DFT results

Mn$_3$Cu$_4$Ge$_2$ (No. 189), (10$\bar{1}$0) facet, slab thickness = 12.0 Å
functional: HSE06
density of states within about 0.2 eV of the Fermi level: 0.309 states/eV per atom
spin polarisation near the Fermi level: -35.23 %
largest spin moment on one atom: 4.297 μB